First-principles data

Compound	Symmetry	Functional	Result
cubic Rb2LiRhF6	No. 225	r2SCAN + SOC	VB spin splitting 0.00 meV; α (VB spin splitting) 0.00 eV Å; SOC-induced conduction-band spin splitting 0.00 meV; spin-splitting parameter α of the conduction band 0.00 eV Å
monoclinic LiBa2AsO	No. 11	r2SCAN + SOC	VB spin splitting 0.00 meV; α (VB spin splitting) 0.00 eV Å; SOC-induced conduction-band spin splitting 0.00 meV; spin-splitting parameter α of the conduction band 0.00 eV Å
Zn3PI3	Pm	r2SCAN + SOC	VB spin splitting 12 meV; α (VB spin splitting) 0.36 eV Å; SOC-induced conduction-band spin splitting 0.00 meV; spin-splitting parameter α of the conduction band 0.22 eV Å
monoclinic Ba2AgAlS4	No. 14	r2SCAN + SOC	VB spin splitting 0.00 meV; α (VB spin splitting) 0.00 eV Å; SOC-induced conduction-band spin splitting 0.00 meV; spin-splitting parameter α of the conduction band 0.00 eV Å
monoclinic Na2Ag2CdCl6	No. 12	r2SCAN + SOC	VB spin splitting 0.00 meV; α (VB spin splitting) 0.00 eV Å; SOC-induced conduction-band spin splitting 0.00 meV; spin-splitting parameter α of the conduction band 0.00 eV Å
tetragonal AcOCl	No. 129	r2SCAN + SOC	VB spin splitting 0.00 meV; α (VB spin splitting) 0.00 eV Å; SOC-induced conduction-band spin splitting 0.00 meV; spin-splitting parameter α of the conduction band 0.00 eV Å
orthorhombic RbNaAg2Cl4	No. 23	r2SCAN + SOC	VB spin splitting 0.00 meV; α (VB spin splitting) 0.07 eV Å; SOC-induced conduction-band spin splitting 0.00 meV
monoclinic Rb2CeTe3	No. 12	r2SCAN + SOC	VB spin splitting 0.00 meV; α (VB spin splitting) 0.00 eV Å; SOC-induced conduction-band spin splitting 0.00 meV; spin-splitting parameter α of the conduction band 0.00 eV Å